Computed values

| compound | case | method | remark | result |
|---|---|---|---|---|
| amorphous InZnO_x (In/Zn = 2/1) | In atom (bonded to 5 O; 3.16 Å from the defect) at an O vacancy (charge 0; the missing O was bonded to 3 In; nearest metals In at 1.7 Å, In at 2.3 Å, In at 2.5 Å, In at 3.0 Å and In at 3.2 Å) | HSE06 on r²SCAN geometries | such values missed their lab check, which had only other elements; a learned potential made the glass; the structure isn't a minimum in HSE06 | ¹¹⁵In NQCC (C_Q) 349 MHz |
| amorphous indium gallium zinc oxide with an atomic ratio of In:Ga:Zn = 3:2:1 | In atom (bonded to 6 O; 3.73 Å from the defect) at interstitial H (charge -1; as H on metal; nearest metals Ga at 1.6 Å, Ga at 2.9 Å, In at 3.0 Å, Zn at 3.5 Å and Ga at 3.5 Å) | LAK on r²SCAN geometries | such values missed their lab check, which had only other elements; a learned potential made the glass; usually not the lowest form at this charge; the sign means little, as η is near 1 | ¹¹⁵In NQCC (C_Q) 159 MHz |
| amorphous In-Ga-Zn oxide (In:Ga:Zn = 10:1:1) | In atom (bonded to 5 O; 3.12 Å from the defect) at interstitial H (charge -1; as H on metal; nearest metals Ga at 1.6 Å, In at 2.9 Å, In at 3.1 Å, Zn at 3.2 Å and In at 3.3 Å) | r2SCAN | such values missed their lab check, which had only other elements; a learned potential made the glass; the structure isn't a minimum in HSE06; usually not the lowest form at this charge; the sign means little, as η is near 1 | ¹¹⁵In NQCC (C_Q) -84 MHz; quadrupolar asymmetry 0.97 |
| amorphous InZnO_x (In/Zn = 5/1) | In atom (bonded to 5 O; 3.40 Å from the defect) at an O vacancy (charge 0; the missing O was bonded to 2 In and 1 Zn; nearest metals In at 1.2 Å, In at 2.1 Å, Zn at 2.2 Å, Zn at 3.1 Å and In at 3.4 Å) | HSE06 on r²SCAN geometries | such values missed their lab check, which had only other elements; a learned potential made the glass | ¹¹⁵In NQCC (C_Q) 333 MHz |
| amorphous In-Ga oxide (In:Ga = 3:1) | In atom (bonded to 6 O at 2.10 to 2.36 Å) (the highest in coupling of 3 such), defect-free, quenched sample 8 | LAK on r²SCAN geometries | such values missed their lab check, which had only other elements; a learned potential made the glass; the sign means little, as η is near 1 | ¹¹⁵In NQCC (C_Q) 144 MHz |
| amorphous-phase In₂O₃ | In atom (bonded to 6 O; 2.57 Å from the defect) at an O vacancy (charge +2; the missing O was bonded to 4 In; nearest metals In at 2.1 Å, In at 2.3 Å, In at 2.6 Å, In at 2.7 Å and In at 3.3 Å) | HSE06 on r²SCAN geometries | such values missed their lab check, which had only other elements; a learned potential made the glass | ¹¹⁵In NQCC (C_Q) 297 MHz |
| amorphous InGaO_x (In/Ga = 2/1) | In atom (bonded to 6 O at 2.10 to 2.34 Å), no defects, quench #6 | LAK on r²SCAN geometries | such values missed their lab check, which had only other elements; a learned potential made the glass | ¹¹⁵In NQCC (C_Q) 104 MHz |
| amorphous In-Ga-Zn oxide (In:Ga:Zn = 1:3:6) | In atom (bonded to 5 O; 3.42 Å from the defect) at interstitial H (charge -1; as H on metal; nearest metals Zn at 1.7 Å, Zn at 1.7 Å, Zn at 3.1 Å, Zn at 3.1 Å and Zn at 3.3 Å) | r2SCAN | such values missed their lab check, which had only other elements; a learned potential made the glass; usually not the lowest form at this charge; the sign means little, as η is near 1 | ¹¹⁵In NQCC (C_Q) -183 MHz; quadrupolar asymmetry 0.91 |
| amorphous InZnO_x (In/Zn = 1/2) | In atom (with a share of the trapped electrons; neighbours O at 2.16, 2.20, 2.21 and 2.39 Å; nearest metal Zn at 2.83 Å; 1.82 Å from the defect) at an O vacancy with one H 2.4 Å away (charge -1; as H on metal; the missing O was bonded to 2 In and 2 Zn; the metals nearest to the vacant site are In at 1.8 Å, Zn at 2.2 Å, In at 2.4 Å, Zn at 2.4 Å and Zn at 3.5 Å) | r2SCAN | such values missed their lab check, which had only other elements; a learned potential made the glass; it may ionize in a larger cell; metals trap two of the electrons, and in HSE06 such forms are almost never as stable as charge +1 | ¹¹⁵In NQCC (C_Q) 254 MHz; quadrupolar asymmetry 0.32 |
| amorphous In-Ga-Zn oxide (In:Ga:Zn = 5:1:6) | In atom (bonded to 6 O at 2.08 to 2.35 Å), defect-free, quenched sample 7 | LAK on r²SCAN geometries | such values missed their lab check, which had only other elements; a learned potential made the glass | ¹¹⁵In NQCC (C_Q) -196 MHz |
| amorphous InGaO_x (In/Ga = 1/1) | In atom (bonded to 5 O and 1 H; to 5 O without the defect; 2.12 Å from the defect) at interstitial H (charge -1; as H on metal; nearest metals In at 1.8 Å, In at 2.1 Å, In at 3.1 Å, Ga at 3.3 Å and Ga at 3.3 Å) | HSE06 on r²SCAN geometries | such values missed their lab check, which had only other elements; a learned potential made the glass; usually not the lowest form at this charge; includes a lasting rearrangement of the glass | ¹¹⁵In NQCC (C_Q) -260 MHz |
| amorphous indium gallium zinc oxide with an atomic ratio of In:Ga:Zn = 5:1:3 | In atom (with a share of the trapped electrons; neighbours O at 2.08, 2.25 and 2.37 Å; nearest metal Zn at 2.81 Å; 2.73 Å from the defect) at interstitial H (charge -1; as a hydroxyl; nearest metals In at 2.3 Å, Zn at 2.5 Å, In at 2.5 Å, In at 2.7 Å and Zn at 3.0 Å) | HSE06 on r²SCAN geometries | such values missed their lab check, which had only other elements; a learned potential made the glass; metals trap two of the electrons, and in HSE06 such forms are almost never as stable as charge +1; includes a lasting rearrangement of the glass | ¹¹⁵In NQCC (C_Q) -394 MHz; quadrupolar asymmetry 0.41 |